{"compound": "diamond-cubic Ge", "space_group": "Fd-3m", "system": "Zn on Ge's site, with the pure elements as reservoirs", "method": "HSE", "remark": "an unsure finite-size correction; not checked against measurements", "formation energy ΔEf with the Fermi level at the center of the bandgap [eV]": 0.91, "favored charge state for the Fermi level at the gap center [e]": -2, "E_form at the VBM (q = 0) [eV]": 1.13, "E_form at the VBM (q = -1) [eV]": 1.34, "E_form at the VBM (q = -2) [eV]": 1.67}
{"compound": "α-GeSe", "space_group": "Pnma", "system": "H on Se's site, with the pure elements as reservoirs", "method": "r²SCAN+rVV10 with HSE06 band edges", "remark": "not checked against measurements", "formation energy ΔEf with the Fermi level at the center of the bandgap [eV]": 2.33, "favored charge state for the Fermi level at the gap center [e]": 1}
{"compound": "HfO2 (hafnium oxide)", "space_group": "Pca2_1", "system": "point defect Gd_Hf, Δμi = 0 for all elements, relative to the elemental phases", "method": "r²SCAN with HSE06 band edges", "remark": "the guest's 4f shell is frozen; not checked against measurements", "formation energy ΔEf with the Fermi level at the center of the bandgap [eV]": 0.94, "favored charge state for the Fermi level at the gap center [e]": -1}
{"compound": "2H-molybdenum disulfide", "space_group": "P6_3/mmc", "system": "point defect Mg_i, Δμi = 0 for all elements, relative to the elemental phases", "method": "HSE", "remark": "a lower state may be missing; not checked against measurements", "formation energy ΔEf with the Fermi level at the center of the bandgap [eV]": 0.03, "favored charge state for the Fermi level at the gap center [e]": 2, "E_form at the VBM (q = +2) [eV]": -1.42, "E_form at the VBM (q = +1) [eV]": -0.37, "E_form at the VBM (q = 0) [eV]": 0.83}
{"compound": "zinc-blende ZnSe", "space_group": "F-43m", "system": "point defect Mg_Zn, Δμi = 0 for all elements, relative to the elemental phases", "method": "HSE", "remark": "not checked against measurements", "formation energy ΔEf with the Fermi level at the center of the bandgap [eV]": -0.93, "favored charge state for the Fermi level at the gap center [e]": 0.00, "E_form at the VBM (q = 0) [eV]": -0.93}
{"compound": "ZrO2", "space_group": "Pca21", "system": "Cr on Zr's site, with the pure elements as reservoirs", "method": "HSE", "remark": "a hybrid suits this metal reservoir poorly; not checked against measurements", "formation energy ΔEf with the Fermi level at the center of the bandgap [eV]": 5.05, "favored charge state for the Fermi level at the gap center [e]": -1, "E_form at the VBM (q = +2) [eV]": 4.57, "E_form at the VBM (q = +1) [eV]": 5.00, "E_form at the VBM (q = 0) [eV]": 6.14, "E_form at the VBM (q = -1) [eV]": 7.81}
{"compound": "ordered Hf0.5Zr0.5O2", "space_group": "P2_1", "system": "point defect P_Hf, ordered alloy, chemical potentials referenced to the elemental phases", "method": "HSE", "remark": "a hybrid suits this metal reservoir poorly; not checked against measurements", "formation energy ΔEf with the Fermi level at the center of the bandgap [eV]": 6.54, "favored charge state for the Fermi level at the gap center [e]": 1, "E_form at the VBM (q = +1) [eV]": 3.67, "E_form at the VBM (q = -1) [eV]": 10.40}
{"compound": "wurtzite indium nitride", "system": "point defect Sn_In, Δμi = 0 for all elements, relative to the elemental phases", "method": "r²SCAN with HSE06 band edges", "remark": "an unsure finite-size correction; not checked against measurements", "formation energy ΔEf with the Fermi level at the center of the bandgap [eV]": -1.10, "favored charge state for the Fermi level at the gap center [e]": 1}
{"compound": "beta-gallium oxide", "system": "point defect Ta_Ga, 4i Wyckoff site, 6 O neighbours, mean distance 2.00 Å, chemical potentials set to the elemental phases", "method": "rev-vdW-DF2 with HSE06 band edges", "remark": "a lower state may be missing; not checked against measurements", "formation energy ΔEf with the Fermi level at the center of the bandgap [eV]": -3.58, "favored charge state for the Fermi level at the gap center [e]": 2}
{"compound": "ordered Sc0.125Al0.875N", "space_group": "Cm", "system": "point defect Zr_Sc, ordered alloy, chemical potentials referenced to the elemental phases", "method": "r²SCAN with HSE06 band edges", "remark": "not checked against measurements", "formation energy ΔEf with the Fermi level at the center of the bandgap [eV]": 0.48, "favored charge state for the Fermi level at the gap center [e]": 1}
{"compound": "wurtzite GaN", "space_group": "P63mc", "system": "Zr on Ga's site, with the pure elements as reservoirs", "method": "rev-vdW-DF2 with HSE06 band edges", "remark": "not checked against measurements", "formation energy ΔEf with the Fermi level at the center of the bandgap [eV]": -1.65, "favored charge state for the Fermi level at the gap center [e]": 1}
{"compound": "ZnInGaO4 (indium gallium zinc oxide)", "space_group": "R3m", "system": "point defect Pb_Ga, Δμi = 0 for all elements, relative to the elemental phases", "method": "HSE", "remark": "a lower state may be missing; not checked against measurements", "formation energy ΔEf with the Fermi level at the center of the bandgap [eV]": 3.46, "favored charge state for the Fermi level at the gap center [e]": 1, "E_form at the VBM (q = +1) [eV]": 1.95, "E_form at the VBM (q = 0) [eV]": 4.54, "E_form at the VBM (q = -1) [eV]": 7.27}